Computed values

Within HSE, Sc$_{2}$GeF$_{8}$ (No. 12) is found to have a theoretical minimum direct energy gap of 5.81 eV. KAlSi$_{3}$O$_{8}$ (No. 5) was studied in r²SCAN0, where its theoretical minimum direct energy gap equals 7.98 eV, its density equals 2.56 g/cc and its formation energy ΔE$_{cp}$ relative to the most competing phases equals 7 meV/atom. Experiment gives KAlSi3O8 (K-feldspar) a density of 2.57 g/cm³ (mineral average). Within r²SCAN, MnF$_{2}$ (No. 227) is found to have a theoretical minimum direct energy gap of 2.65 eV. In the lab, MnF2 (rutile, P42/mnm) shows a band gap of 9.0 eV. Within r²SCAN+D4, BiAsI3Br3 (P-1) is found to have a theoretical minimum direct energy gap of 2.67 eV.